DFT results

formula	symmetry	case	method	remark	result
GaN	-	Mn dopant on a Ga site, charge +2, spin 1, about C3v symmetry, nucleus: N with 1 Mn at 1.81 Å and 3 Ga at 2.04 Å, 1.81 Å from the atom with the most spin, mean of 4 alike	r2SCAN on HSE06 geometries	in a test radical the isotropic part was over 25% off the all-electron value	isotropic ¹⁴N hyperfine coupling a -1.39 MHz; axial ¹⁴N hyperfine coupling b (A∥ = a + 2b) -1.64 MHz
β-Si3N4	P6_3/m	Mn dopant on a Si site, charge -1, spin 2, about Cs symmetry, nucleus: N with 2 Si at 1.67 Å and 1 Mn at 1.93 Å, 1.93 Å from the atom with the most spin, mean of 2 alike	HSE06	-	isotropic ¹⁴N hyperfine coupling a 2.24 MHz; axial ¹⁴N hyperfine coupling b (A∥ = a + 2b) 0.78 MHz; quadrupole coupling eQVzz/h of ¹⁴N 1.08 MHz; field-gradient asymmetry η 0.53; net spin on the atom (in its Voronoi cell) 0.076 electrons; net s spin on the atom (in its PAW sphere) 0.003 electrons
Si2N2O	Cmc2_1	C dopant on a N site paired with a N vacancy, charge -1, spin 1/2, about C1 symmetry, nucleus: N with 3 Si at 1.69 to 1.74 Å, 1.72 Å from the atom with the most spin	DD-PBE0 on HSE06 geometries	-	isotropic ¹⁴N hyperfine coupling a 16.1 MHz; axial ¹⁴N hyperfine coupling b (A∥ = a + 2b) 1.70 MHz; quadrupole coupling eQVzz/h of ¹⁴N -1.94 MHz; net spin on the atom (in its Voronoi cell) 0.034 electrons
AlN	-	N self-interstitial, charge -2, spin 1/2, about Cs symmetry, nucleus: N with 4 Al at 1.88 to 1.91 Å, 5.12 Å from the atom with the most spin	r2SCAN on HSE06 geometries	this charge is never the stable one; in a test radical the isotropic part was over 25% off the all-electron value	isotropic ¹⁴N hyperfine coupling a 5.85 MHz; axial ¹⁴N hyperfine coupling b (A∥ = a + 2b) 0.97 MHz